Simulation summary

formula, symmetry, case, functional, vacuum work function [eV]
BaSc4Al5, P4/mmm, "(110) surface, 9.8 Å film", r2SCAN meta-GGA, 3.01